First-principles data

crystal	symmetry	functional	remark	ΔEf [eV atom⁻¹]
CuInSn6	R-3, rhombohedral	SG4	-	0.0
HgMg3S3Se	Amm2, orthorhombic	PET-OMat-S (machine-learned potential)	-	-1.0
C2H6Ca	P21/c, monoclinic	HSE06+D3(BJ)	doubtful: it includes the strain energy of another functional's geometry	-0.2
Hf3N7Nb4	C2/m, monoclinic	PBEsol	-	-1.5
KORbSb2Sc2	I4mm, tetragonal	PBEsol	-	-1.4
Ti3ZrIn2C2	P-3m1	PET-OMAD-S (machine-learned potential)	-	-0.7
AlCoGeSc2	C2/m, monoclinic	r2SCAN+rVV10	doubtful: it includes the strain energy of another functional's geometry	-0.7
Hf3O11Sr4Ti	Pm, monoclinic	BEEF-vdW	doubtful: it includes the strain energy of another functional's geometry	-3.2
Mo2S2Se4W	P3m1, trigonal	MS1	doubtful: it includes the strain energy of another functional's geometry	-0.7
CdHgSeTe	P3m1, trigonal	PET-MAD-S 1.6 (machine-learned potential)	-	-0.4
HfO4V	I41md, tetragonal	r2SCAN	-	-3.2
AgAl3P2Se2	P-4m2, tetragonal	PBEsol	-	-0.6
BiScZr	P4/nmm, tetragonal	WC	-	-0.6
In3Rh4Ti	I4/mmm, tetragonal	LAK	doubtful: it includes the strain energy of another functional's geometry	-0.6
ordered Sn1.5Si1.5N4	C2, monoclinic	PET-MAD-S 1.6+D3(BJ) (machine-learned potential)	-	-0.5
Cu11Ru	C2/m, monoclinic	PBEsol	-	0.1